DFT results

At the r2SCAN level, Pd₄La₂Ge₃P (P4̄m2, #115) shows a wavelength of the reflectance dip of 400 nm and a reflectivity at the dip of 35 %.
According to r2SCAN, Sr2ScPd4Sb3 (P-4m2) has a magnitude of CQ(Sc) of 12.9 MHz and a Sc NQR frequency ν_NQR (highest line) of 2.76 MHz.
At the r2SCAN level, NbTa₂B₂ (P4/mbm, #127) shows a Fermi-level density of states of 0.24 per eV per atom.
According to r2SCAN, Cu₃Sr₂ (Cmcm, #63) has a Cu 3d electron count per atom (filled states) of 9.9 and a mean energy of the filled copper 3d states measured from the Fermi level of -2.91 eV.
According to r2SCAN, Zn₂La₃Si₂ (Immm, #71) has a plasma frequency of 1.89 eV, a Fermi-surface rms average of vF of 3.08 ×10⁵ m/s, a ρλ of 46.2 ×10⁻¹⁶ Ω m², a plasma frequency along the direction where it is lowest of 0.82 eV, a max. plasma freq. of 2.89 eV and a resistivity × MFP along the best axis of 20.7 ×10⁻¹⁶ Ω m².
At the r2SCAN level, Os₂PrB₂ (Fddd, #70) shows a L* (CIELAB colour) of 77, a CIELAB a* of -3, a b* (CIELAB color) of 8 and a C* value in CIELAB color space of 8.
At the r2SCAN level, AlBaSi (P6̄m2, #187) shows a stiffness matrix element C11 of 123 GPa, a stiffness matrix element C12 of 31.8 GPa, a stiffness matrix element C13 of 21.9 GPa, a stiffness matrix element C33 of 82.3 GPa and a stiffness matrix element C44 of 37.8 GPa.
According to r2SCAN, PdRhYCa (P4mm, #99) has an avg. Bader charge (Ca) of 1.32 e, an avg. Bader charge (Y) of 1.62 e, an avg. Bader charge (Rh) of -1.57 e and an avg. Bader charge (Pd) of -1.36 e.
At the r²SCAN+rVV10 level, Cs3In2I5Br2 (I4/mmm) shows a magnitude of CQ(Br) of 116 MHz and a Br NQR frequency ν_NQR (highest line) of 57.8 MHz.
According to r2SCAN, La2AuSi2 (C2/m) has a Fermi-level density of states of 0.47 per eV per atom.
According to r²SCAN+rVV10, GaGeSb (P3̄m1, #164) has a L* (CIELAB colour) of 72, a CIELAB a* of 2, a b* (CIELAB color) of -3 and a C* value in CIELAB color space of 3.
According to r²SCAN+rVV10 shifted to the HSE06 gap, Au₃Pr₃Sb₄ (I4̄3d, #220) (remark: 4f levels left out) has a refractive index in the long-wavelength limit of 4.64, a clamped-ion dielectric permittivity ε(∞) of 21.5, a refractive index at 589 nm of 4.60, an energy at which direct absorption first reaches 1 per micrometre of 1.16 eV, a calculated offset of the absorption onset above the band gap of 0.30 eV and an energy at which direct absorption first reaches 10 per micrometre of 1.55 eV.
According to r2SCAN, In₃Pd₄MgBa₂ (P4̄m2, #115) has a mass per unit volume of 7.23 g/cm3.
According to r2SCAN, W₃Ta₅ (P4/mmm, #123) has an average interband contribution to Im(ε) in the 800–2500 nm range of 28.
According to HSE06, CuCaK₂Cl₅ (Cmc2₁, #36) has a calculated bandgap energy of 4.14 eV.
At the r2SCAN level, Al₄Ag₆Sr (P6̄m2, #187) shows a real permittivity ε′ at 633 nm of -13 and an ε″(633 nm) of 12.
According to r²SCAN shifted to the HSE06 gap, Ta₂ScK₃O₈ (P3̄m1, #164) has an energy at which direct absorption first reaches 1 per micrometre of 5.96 eV, a calculated offset of the absorption onset above the band gap of 0.12 eV, an energy at which direct absorption first reaches 10 per micrometre of 6.46 eV, a direct contribution to the absorption coefficient at 589 nm of 0.00 per μm and a maximum theoretical PV efficiency for a 0.5-micrometer-thick absorber (direct absorption only) of 0.0 %.
According to r²SCAN+rVV10, Pt₂CuF₁₂ (P1̄, #2) has a magnitude of the Cu spin magnetic moment with spin-orbit coupling of 0.98 μB, a magnitude of the Pt spin magnetic moment with spin-orbit coupling of 0.21 μB and a total spin mag. moment incl. SO coupling of 2.53 μB per formula unit.
At the HSE06 level, C₁₂H₁₆Cl₄N₂O₆Pt (P1̄, #2) shows a calculated bandgap energy of 2.61 eV.
At the r²SCAN+rVV10 shifted to the HSE06 gap level, TlRbSe₃ (Cmc2₁, #36) shows a refractive index na at 589 nm of 3.50, a refractive index along the b axis at 589 nm of 2.69 and a refractive index at 589 nm for light polarized along c of 3.21.
At the r2SCAN level, Al₂Cr₃VC₂ (P3m1, #156) shows an average atomic basin volume of vanadium from Bader analysis of 10.2 Å3, an average atomic basin volume of chromium from Bader analysis of 11.1 Å3, an average atomic basin volume of aluminum from Bader analysis of 14.4 Å3 and an average atomic basin volume of carbon from Bader analysis of 9.7 Å3.
According to r2SCAN, AcYRb₂O₄ (P2/m, #10) has an electron effective mass along a direction 10° from [101] of 0.54 m_e, an effective electron mass in the b direction of 0.59 m_e and an electron effective mass along a direction 14° from [101̄] of 0.60 m_e.
According to r2SCAN, Li2BaSe2 (I4/mmm) has an electron density-of-states effective mass of 1.3 m_e, an effective density of states in the conduction band at 300 K of 3.7e+19 cm⁻³, an energy separation between the two lowest conduction bands of 0.54 eV, a valence-band hole effective mass of 0.85 m_e, an effective hole mass for density of states calculations of 1.1 m_e and an effective density of states in the valence band at 300 K of 3.1e+19 cm⁻³.
According to r2SCAN, ScW2Mo3 (P4/mmm) has a bare Drude plasma energy of 5.30 eV, a smallest principal Drude plasma energy ħω_p of 3.71 eV, a lowest volume plasmon energy Ep of 10.89 eV, a negative of the ratio of the real to the imaginary part of the permittivity at 633 nm of 0.10, a solar-weighted absorptance of an optically thick sample of 35 % and a visible transmittance T_vis at a film thickness of 10 nm of 15 %.